Crystal, Space group, Functional, Result
Ag4Ga2Al3, P3m1, r2SCAN, distance between the nearest silver and gallium atoms 2.66 Å; distance between the nearest silver and aluminum atoms 2.75 Å; distance between the nearest gallium and aluminum atoms 2.80 Å
Pd3Pb2As, Cmc21, r2SCAN, ρλ product along the least favorable axis 27.2 ×10⁻¹⁶ Ω m²